DFT results

1. 3C-CSi, manganese at the silicon position (Mn_Si), 3C polytype, charge -1, spin 2, about Cs symmetry, nucleus: Si with 4 C at 1.86 to 1.90 Å, 3.07 Å from the atom with the most spin, mean of 4 alike, the lower in isotropic coupling's size of 2 such: DD-PBE0 on HSE06 geometries (remark: the isotropic part lacks core polarization) isotropic ²⁹Si hyperfine coupling a -7.57 MHz, axial ²⁹Si hyperfine coupling b (A∥ = a + 2b) -0.56 MHz
2. diamond cubic Si in Fd-3m, interstitial Ca, charge 0, spin 1, about C3v symmetry, nucleus: Si with 4 Si at 2.35 to 2.36 Å, 5.99 Å from the atom with the most spin, mean of 3 alike: PBEsol on HSE06 geometries (remark: probably depends on the cell's size; rough, as it's sensitive to the k-mesh; the isotropic part lacks core polarization) isotropic ²⁹Si hyperfine coupling a -12.8 MHz, axial ²⁹Si hyperfine coupling b (A∥ = a + 2b) -0.08 MHz
3. HfO4Si in I41/amd, No. 141, nitrogen at the oxygen position paired with nitrogen at the oxygen position (N_O–N_O), charge -1, spin 1/2, about C1 symmetry, nucleus: Si with 3 O at 1.62 to 1.63 Å and 1 N at 1.70 Å, 1.7 Å from the atom with the most spin: PBEsol on HSE06 geometries (remark: this charge is never the stable one; the isotropic part lacks core polarization) isotropic ²⁹Si hyperfine coupling a 24.2 MHz, axial ²⁹Si hyperfine coupling b (A∥ = a + 2b) 1.04 MHz
4. α-quartz O2Si in P3221, No. 154, hafnium at the silicon position paired with hafnium at the silicon position (Hf_Si–Hf_Si), charge -1, spin 1/2, about C1 symmetry, nucleus: Si with 4 O at 1.58 to 1.63 Å, 5.15 Å from the atom with the most spin: HSE (remark: the isotropic part lacks core polarization) isotropic ²⁹Si hyperfine coupling a -11.1 MHz, axial ²⁹Si hyperfine coupling b (A∥ = a + 2b) -0.79 MHz
5. β-N4Si3, germanium at the silicon position paired with germanium at the silicon position (Ge_Si–Ge_Si), charge -1, spin 1/2, about C1 symmetry, nucleus: Si with 4 N at 1.70 to 1.75 Å, 3.15 Å from the atom with the most spin: r2SCAN on HSE06 geometries (remark: this charge is never the stable one; the isotropic part lacks core polarization) isotropic ²⁹Si hyperfine coupling a -22.6 MHz, axial ²⁹Si hyperfine coupling b (A∥ = a + 2b) -1.15 MHz
6. zinc-blende SiGe in F-43m, Co on Si's site, an ordered alloy, charge -2, spin 3/2, about Td symmetry, nucleus: Si with 4 Ge at 2.39 to 2.40 Å, 7.86 Å from the atom with the most spin, mean of 12 alike: PBEsol on HSE06 geometries (remark: the isotropic part lacks core polarization) isotropic ²⁹Si hyperfine coupling a -2.77 MHz, axial ²⁹Si hyperfine coupling b (A∥ = a + 2b) -0.54 MHz
7. N2OSi2 in Cmc21, No. 36, oxygen on the nitrogen site paired with nitrogen on the oxygen site (O_N–N_O), charge +1, spin 1/2, about C1 symmetry, nucleus: Si with 3 N at 1.66 to 1.70 Å and 1 O at 1.78 Å, 1.66 Å from the atom with the most spin: HSE (remark: the isotropic part lacks core polarization) isotropic ²⁹Si hyperfine coupling a 38.8 MHz, axial ²⁹Si hyperfine coupling b (A∥ = a + 2b) -1.59 MHz
8. polar orthorhombic HfO2 in Pca21, No. 29, silicon at the hafnium position paired with magnesium at the hafnium position (Si_Hf–Mg_Hf), charge -1, spin 1/2, about C1 symmetry, nucleus: Si with 6 O at 1.75 to 1.89 Å, part of the defect, 1.75 Å from the atom with the most spin: HSE (remark: this charge is never the stable one; the electron may be partly the host's own; the isotropic part lacks core polarization) isotropic ²⁹Si hyperfine coupling a 34.5 MHz, axial ²⁹Si hyperfine coupling b (A∥ = a + 2b) -0.82 MHz